Calculated properties

1. rock-salt TiN (Fm-3m), (001) surface, 14.7 Å film: DFT-PBEsol average nearest-neighbour interatomic distance 2.066 Å, slab thickness between the outermost nuclei 12.73 Å, minimum interatomic distance 1.981 Å